The reaction F* + MoCl5 → Cl* + MoFCl4 on a-SiO2 with 4.1 F/nm² (surface cell area 1.45 nm², p = 10 Pa) was studied in transition-state theory on optB88-vdW//r2SCAN+rVV10 (remark: r2SCAN+rVV10 missed its lab check on sticking probabilities; one patch of a glass that a learned potential made; the slab has a lower form), where its log10 of the net rate per site in s⁻¹ at 150 °C, ignoring competing reactions equals -6.7, its log10 of the net rate per site in s⁻¹ at 250 °C, ignoring competing reactions equals -5.7, its log10 of the net rate per site in s⁻¹ at 350 °C, ignoring competing reactions equals -5.0 and its log10 of the net rate per site in s⁻¹ at 450 °C, ignoring competing reactions equals -4.4.
Within DFT (PBEsol), the band of the free N-H stretch of weakly hydrogen-bonded NH2 bonded to Si (one mode per cell) at the reacting site after the step N-HfCl3* + NH3 → N-HfCl2(NH2)* + HCl (earlier: HfCl4 binds at N-H and loses Cl as HCl) on β-Si3N4(0001) with surface densities of 6.0 nm⁻² for NH2 and 6.0 nm⁻² for NH (1.5 nm² surface cell) (remark: not checked against measurements; the product may have lower forms; rough, from few k-points) is found to have a total in-plane IR intensity per cell (both components added) of 39 km/mol.
Within HSE06 hybrid DFT, a chromium substitutional on gallium in ZnGaInO4 (P2/m, No. 10) (Ga and Zn ordered in rows, charge +2, spin 1/2, about Cs symmetry, nucleus: O with 1 Cr at 1.63 Å and 2 Zn at 2.16 Å, 1.63 Å from the atom with the most spin) is found to have a p contribution to the site's PAW-sphere spin magnetisation of -0.095 electrons.
An In atom (with a share of the trapped electrons; neighbours O at 2.10, 2.12, 2.21, 2.30 and 2.40 Å; nearest metal In at 2.80 Å; 2.69 Å from the defect) at interstitial H (charge -1; as a hydroxyl; nearest metals In at 2.7 Å, In at 2.7 Å, In at 2.7 Å, In at 2.8 Å and In at 2.9 Å) in amorphous In-Ga-O with In:Ga = 3:1 was studied in LAK ΔSCF on r2SCAN geometries (remark: not checked against measurements; a learned potential made the glass; it may ionize in a larger cell; metals trap two of the electrons, and in HSE06 such forms are almost never as stable as charge +1; without the cell's charged background, about 0.2 eV higher per unit of positive charge), where its In 3d BE shift vs. mean In BE of the defect-free film equals -0.91 eV.